First-principles data

Mg3In2Ge3N8 (P-4), Na atom occupying a Mg lattice site (NaMg) (site 1 of 2), 1-in-6 replacement by r²SCAN+D3(BJ)-ATM → M_tot per cell 1 μB, max. atomic spin moment m_s 0.391 μB